DFT results

## Ag1 F6 Li1 Na1 (P3̄1c, #163)
DFT (PBEsol) results
volume per atom: 13 Å3/atom

## Li1 O6 Sn2 Ti1 (I4/m, #87)
SevenNet-0 (machine-learned potential) results
volume per atom: 12 Å3/atom

## C3 Si1 (Pmma, #51), +1.5% biaxial strain in the (001) plane
DFT (PBEsol) results
volume per atom: 8 Å3/atom

## Ba1 In4 P2 (C2/m, #12)
DFT (r2SCAN) results
volume per atom: 27 Å3/atom